1. Ga6PAs5 in C222: DFT-LDA directionally averaged hole effective mass (harmonic mean) 0.091 m₀
2. YScGe2O7 in C2: GGA-PBEsol (remark: doubtful) directionally averaged hole effective mass (harmonic mean) 1.884 m₀
3. C3 Sn2 Zr1 in Imm2: TASK directionally averaged hole effective mass (harmonic mean) 0.542 m₀
4. Ge2 Na2 O5 in C2/m: r²SCAN directionally averaged hole effective mass (harmonic mean) 2.748 m₀